DFT results

tetragonal Sc<sub>4</sub>Fe in I4/m, No. 87
functional: r2SCAN
unit cell dimension a: 8.114 angstrom
cell length c: 3.194 angstrom
density: 3.723 g/cc
mean nearest-neighbor separation: 2.684 angstrom
shortest Fe–neighbor distance in the first coordination shell: 2.684 angstrom
d<sub>max</sub> from Fe to its first coordination shell: 2.684 angstrom

hexagonal Ti<sub>4</sub>PbSiC<sub>2</sub> in P-6m2, No. 187
functional: PBEsol
cell volume per atom: 13.9 Å³/atom

orthorhombic Cu<sub>2</sub>HgGeSe<sub>2</sub>Te<sub>2</sub> in Amm2, No. 38, uniaxial strain ∥ [100]: +3.6%, transverse dimensions constant
functional: PET-OMAD-S+D3(BJ) (machine-learned potential)
E<sub>strain</sub>: 8.932 meV/atom
σ<sub>uniaxial</sub> (tensile > 0): 3.193 GPa

triclinic Cr<sub>4</sub>SbP<sub>7</sub> in P1, No. 1, pressurized to 20 GPa
functional: r2SCAN
N(E) within ~0.4 eV of E<sub>F</sub>: 0.304 states/eV per atom